single Re adatom on freestanding single-layer h-BN with an N-centred tetravacancy (central N and its three neighbours removed)
functional: rev-vdW-DF2 on r²SCAN+rVV10 geometries
remark: the same calculation in r2SCAN+rVV10 missed its lab check
lowest-energy-site energy with respect to an adatom on the pristine monolayer: -9.20 eV

the gas-phase dissociative electron attachment e⁻ + CHF2CH2 → C2H3F + F⁻, parent molecule: 2,2-difluoroethyl radical
functional: ωB97M-V//ωB97X-D3(BJ)
remark: not checked against measurements
thermodynamic energy threshold E_thr at 0 K: -1.06 eV

F_O in amorphous In-Zn oxide (In:Zn = 1:5), at an O site originally bonded to Zn at 2.00 Å, Zn at 2.11 Å, In at 2.15 Å, In at 2.21 Å, Fermi level at the conduction band minimum, against ½F2 and ½O2
functional: DD-PBE0
remark: a learned potential made the glass; not checked against measurements; one site in one model
formation energy of the defect in the +1 charge state: -1.22 eV
formation energy of the defect in the -1 charge state: -0.23 eV

elementary step SiH₂N(CH₃)₂* + * → SiHN(CH₃)₂* + H* on tetragonal WSi₂(112) with Si termination
functional: harmonic transition-state theory on rev-vdW-DF2
remark: this method missed its lab check on barriers; the surface itself rearranges
log10 kb (s⁻¹ per site, unit coverages) at 300 °C: 8.0

gas-phase dissociation tBuCHO → (CH3)2CCHO + CH3, parent molecule: 2,2-dimethylpropanal
functional: ωB97M-V//ωB97X-D3(BJ)
remark: not checked against measurements
bond dissociation energy at 0 K: 3.14 eV

amorphous Ga2O3, Ga atom (bonded to 5 O; 3.84 Å from the defect) at an O vacancy (charge +2; the missing O was bonded to 3 Ga; nearest metals Ga at 1.8 Å, Ga at 2.2 Å, Ga at 2.4 Å, Ga at 2.4 Å and Ga at 3.2 Å)
functional: r2SCAN meta-GGA
remark: such values missed their lab check; a learned potential made the glass; includes a lasting rearrangement of the glass
C_Q(⁷¹Ga): 5.8 MHz
asymmetry ηQ of the quadrupole coupling tensor: 0.70

V_O in TiN(001)/m-HfO₂(010)/TiN(001) with 3.7×10¹⁴ cm⁻² extra O, 4.7 Å from the electrode's outer plane at interface 1, in the monoclinic HfO2, at a site bonded to 3 Hf, 9.4×10¹³ per cm²
functional: LAK
remark: one site in one model
defect-induced gain in Bader electrons of the electrode: 1.10

gaseous ZrCl3(StBu), name: (tert-butanethiolato)trichlorozirconium
functional: ωB97X-D3(BJ)
Hirshfeld partial charge on zirconium: 0.56 e
least positive chlorine partial atomic charge (Hirshfeld): -0.19 e
highest Hirshfeld charge on any Cl atom: -0.16 e
Hirshfeld charge on the tert-butanethiolato ligand: -0.03 e

mixed OH- and H-terminated Ge(100)-(2×1), one of each on every dimer, OH all on one side of the dimer row, reaction O-H* + SiH3(NiPr2) → O-SiH3* + HNiPr2 (first ligand exchange), 1.28 nm² cell
functional: ωB97M-V//r²SCAN+rVV10 with a CCSD(T) cluster correction
remark: not checked against measurements; the by-product is still bonded
reaction energy from separated reactants to adsorbed products, before desorption: -0.59 eV

wz-ZnO:Li,Ga with 4.17% Li and 4.17% Ga as percentages of all cation sites, stress-free, one quasi-random Zn44Li2Ga2O48 cell, single domain
functional: DFT-LDA
remark: not checked against measurements
piezoelectric modulus e33: 1.30 C/m2
piezoelectric modulus e31: -0.68 C/m2
piezoelectric modulus e15: -0.52 C/m2
effective piezoelectric stress coefficient e31,f of a clamped film: -1.34 C/m2

gaseous TaCl2(OMe), name: dichloro(methoxo)tantalum
functional: ωB97M-V//ωB97X-D3(BJ)
remark: spin-contaminated
change in cation energy upon geometry optimization from the neutral structure: -0.13 eV
anion energy change on optimisation from the neutral molecule's geometry: -0.21 eV

Te substituting for Cu at the Σ5 (210)[001] symmetric tilt grain boundary in fcc Cu, one Te atom per 0.14 nm² of boundary, pulled along its normal at 0 K with the lateral lattice held, 30-site bicrystal 3.6 Å across at its narrowest with boundaries 12 Å apart
functional: r2SCAN meta-GGA
remark: not checked against measurements; a rearranged structure's, as it gave way in part first, so it may depend much on the loading steps; usually a few % past an instability
theoretical tensile strength (peak normal stress): 9.4 GPa